Calculated properties

HISS run on AuCs₃Ge₄(100) surface in Pmmn, No. 59, 17.8 Å thick film finished: computed smallest direct gap = 0.855 eV
HSE06+D3(BJ) run on ordered AuBr₀.₅I₀.₅ in P4₂cm, No. 101 finished: computed smallest direct gap = 2.484 eV, hole mass (harmonic mean over directions) = 0.555 m_e
HSE12s run on Mg₂C₃ (magnesium sesquicarbide) in Pnnm, No. 58, (100) surface, 10.5 Å thick film finished: computed smallest direct gap = 2.118 eV
sX-LDA run on Ag₃CsSe₂ in C2/m, No. 12 finished: computed smallest direct gap = 0.863 eV
DFT-LDA run on SnBr2 in P-3m1 finished: computed smallest direct gap = 1.799 eV [experiment: SnBr2 (Pnma): band gap = 3.4 eV]
HISS+SOC run on OSr₂Te(110) surface in Cmcm, No. 63, 12.2 Å thick film finished: computed smallest direct gap = 2.588 eV
HSE06@PBE run on AgBi₂ClS₃(010) surface in P2₁/m, No. 11, 7.9 Å thick film finished: computed smallest direct gap = 1.887 eV
r2SCAN meta-GGA run on Ga5PAs2Sb2 in Cm finished: computed smallest direct gap = 0.566 eV
HSE12s run on Ag₂Cl₆Zr in R3̄, No. 148 finished: computed smallest direct gap = 4.439 eV
TASK run on Ca3SeC3 in P-6m2 finished: computed smallest direct gap = 2.934 eV
HSE06 hybrid DFT run on KGeF2Cl in P21/m finished: computed smallest direct gap = 4.751 eV
HSE06 hybrid DFT run on MgO₄Ru(001) surface in P2/c, No. 13, 5.0 Å thick film finished: computed smallest direct gap = 1.507 eV